compound, system, functional, density of states within about 0.2 eV of the Fermi energy [states/eV per atom]
MoSe3TaTe, two-dimensional (2D) nanosheet, PBEsol, 0.675